crystal  system  method  remark  EFS relative to neutral site + HF(g) [eV]
regular In-O bonding site near the all-amorphous interface of Al2O3 on InGaZnO4  3.3 Å into the amorphous InGaZnO4 from interface 2, total charge 0, reaction: In-O + HF → In-F + H-O  HSE06  one path at one site in one model; not checked against measurements  -0.54